antifluorite SnK₂Cl₆ by r2SCAN+rVV10 -> elastic shear modulus 10 GPa, Young's modulus E 26 GPa
CoFe₃ (P4/mmm) by the RPA on formation and cohesion (on r2SCAN's orbitals) (remark: from ferromagnetic hcp Co) -> random-phase-approximation (RPA) formation energy -0.02 eV/atom
MgCu₂O₃ (Pmmn), compare: mixture by PBEsol against the same mixture relaxed again -> PBEsol energy relative to the mixture of competing phases 48 meV atom⁻¹
SmCrO3 (Pnma) by r2SCANh (remark: 4f levels left out) -> E_g (r2SCANh) 3.87 eV, r²SCANh direct–fundamental gap difference 0.06 eV
CrB-type GaNd, no spin by r²SCAN -> compression modulus 58 GPa
CaMgFe4 (F-43m) by r²SCAN -> total magnetic moment per atom 1.66 μB per atom
InRhPr (P6̄2m) by r²SCAN -> enthalpy of formation -0.78 eV/atom
NbV2O6 (P1) by r2SCAN+U -> compression modulus 150 GPa
rhombohedral Ir₃Te₈ by r2SCAN+rVV10 -> calculated bandgap energy 0.00 eV
BiRh₃Mg₂ (P3̄m1), (011̄1) face by r²SCAN -> work function φ 4.06 eV
ordered CdTe₀.₂Se₀.₈ (P3m1) by r2SCAN+rVV10 -> total magnetic moment per atom 0.00 μB per atom
P₄S₁₀ (P1̄) by HSE -> calculated bandgap energy 3.36 eV